Computed values

compound; space group; system; experimental value; functional; remark; energy of formation [eV/atom]
tetragonal CsRb₂MnO₄; I4̄, no. 82; -; -; HSE06 hybrid DFT; -; -1.51
tetragonal ZnCN₂; I4̄2d, no. 122; -; -; PET-OMAD-S (machine-learned potential); -; -0.12
tetragonal Na₃TaS₄; I4̄2m, no. 121; -; -; r2SCAN meta-GGA; -; -1.32
NaAlSiS4; I-4; -; -; rSCAN; -; -1.15
triclinic ordered Ba₀.₅Sr₀.₂₅Ca₀.₂₅Se₀.₇₅S₀.₂₅; P1, no. 1; -; -; optB88-vdW; doubtful: it includes the strain energy of another functional's geometry; -2.18
tetragonal La₂S₂Te; I4/mmm, no. 139; -; -; r2SCAN meta-GGA; -; -2.13
tetragonal Hf₄Pd₄TlInSb₂; I4̄, no. 82; -; -; SCAN+rVV10; doubtful: it includes the strain energy of another functional's geometry; -0.77
Ti3W2Rh; I4/mmm; I4/mmm order with 56% unlike pairs; -; DFT-LDA; doubtful: it includes the strain energy of another functional's geometry; -0.30
Pd3RhNi; Cm; -; -; MACE-MPA-0 (machine-learned potential); -; 0.07
hexagonal CaRh₅; P6/mmm, no. 191; -; -; PET-OMat-S (machine-learned potential); -; -0.07
Ta2W3Mo2; R-3m; -; -; AM05; doubtful: it includes the strain energy of another functional's geometry; -0.12
NaLa2O3H; Immm; -; -; r2SCAN meta-GGA; -; -2.56
Ca3W2O7; I4/mmm; -; -; r2SCAN meta-GGA; -; -2.58
orthorhombic Ag₅Al; Cmmm, no. 65; -; -; DFT (PBEsol); -; -0.06
La4SbP2S; P2/m; -; -; r2SCAN meta-GGA; -; -1.91
triclinic C₂₂H₂F₁₀O₂Se₃; P1̄, no. 2; -; -; SevenNet-l3i5+D3(BJ) (machine-learned potential); -; -0.44
rhombohedral Ga₂AlB₂Sb₅; R3m, no. 160; -; -; r2SCAN meta-GGA; -; 0.15
Cs2CdSi; Cmcm; -; -; HSE06 hybrid DFT; doubtful: it includes the strain energy of another functional's geometry; 0.02
orthorhombic Al₂SiO₅; Cmcm, no. 63; -; Al2SiO5 (sillimanite, Pnma): formation enthalpy -3.35 eV/atom (298.15 K); MACE-MPA-0 (machine-learned potential); -; -3.00
monoclinic ordered ScTa₀.₇₅Nb₀.₂₅O₄; C2, no. 5; -; -; DFT-LDA; doubtful: it includes the strain energy of another functional's geometry; -3.60
In3GaTa4O16; C2; -; -; HSE06 hybrid DFT; -; -2.49
Nb5Al2C2N; R-3m; -; -; PET-OMat-S (machine-learned potential); -; -0.61
orthorhombic ScCo; Cmcm, no. 63; -; -; DFT (PBEsol); -; -0.26
FeCu2Ga3; P4/mmm; -; -; HSE06 hybrid DFT; -; 0.12
Sc4Ag4Te7Se; R3m; -; -; PET-OMAD-S (machine-learned potential); -; -0.73
tetragonal CuAlOSe; P4/nmm, no. 129; -; -; RPA@r2SCAN; -; -1.31
HgCd4Se2Te3; R3m; -; -; DFT (PBEsol); -; -0.38
tetragonal ScMn₃Pt₁₂; P4/mmm, no. 123; -; -; DFT (PBEsol); -; -0.50
rhombohedral Ti₆NO; R3̄, no. 148; -; -; r2SCAN meta-GGA; -; -1.31
hexagonal WP; P6₃/mmc, no. 194; -; -; MS1; -; 0.47
Mg3Cd2ZnSe6; P-4m2; -; -; r2SCAN meta-GGA; -; -1.12
tetragonal AuIn₃P₂Te₂; P4̄m2, no. 115; -; -; vdW-DF3-opt1; doubtful: it includes the strain energy of another functional's geometry; -0.14